DFT results

r2SCAN+rVV10 gives the Al(110) surface carrying 13.3 adsorbed nitrogen atoms per nm², with no termination before adsorption (0.90 nm² cell) (remark: a rebuilt layer, which a real surface needn't reach; from a provisional projection) an avg. ICOHP (Al–Al back bonds, intact), before modification, surface Al binding 3 added N of -2.27 eV and a ⟨ICOHP⟩ of intact Al–Al backbonds, after modification, surface Al with 3 added N of -0.75 eV.
r2SCAN+rVV10 predicts that initially clean AlN(10-10) with 6.5 adsorbed HBr molecules per nm² (0.93 nm² cell) (remark: from a provisional projection) has a back-bond strength as mean ICOHP before modification, N–Al bonds that stay intact at surface N bonding to 1 added H of -6.81 eV and a mean ICOHP of the intact N–Al back bonds after modification, for surface N bonded to 1 added H of -5.55 eV.
r2SCAN+rVV10 gives initially clean NiAl(110) after adsorption of 1.1 S atoms per nm² (0.92 nm² cell) (remark: from a provisional projection) a back-bond strength as mean ICOHP before modification, Ni–Al bonds that stay intact at surface Ni bonding to 1 added S of -1.56 eV and a mean ICOHP of the intact Ni–Al back bonds after modification, for surface Ni bonded to 1 added S of -1.38 eV.
r2SCAN+rVV10 predicts that initially pristine α-Al<sub>2</sub>O<sub>3</sub>(0001) with HBr adsorbed at 10.2 nm⁻² (1.37 nm² cell) (remark: a rebuilt layer, which a real surface needn't reach; from a provisional projection) has a mean O–Al back-bond ICOHP on the unmodified surface (bonds that stay intact, surface O later lifted and bonded to 2 added H) of -6.94 eV and a mean ICOHP per surviving O–Al back bond on the modified surface (lifted surface O bonded to 2 of the added H atoms) of -5.28 eV.
r2SCAN+rVV10 gives initially clean RuAl(110) after adsorption of 16.0 Cl atoms per nm² (1.00 nm² cell) (remark: a rebuilt layer, which a real surface needn't reach; from a provisional projection; r2SCAN+rVV10's magnetism here may be an artefact) a back-bond strength as mean ICOHP before modification, Ru–Al bonds that stay intact at surface Ru bonding to 2 added Cl of -1.92 eV and a mean ICOHP of the intact Ru–Al back bonds after modification, for surface Ru bonded to 2 added Cl of -1.69 eV.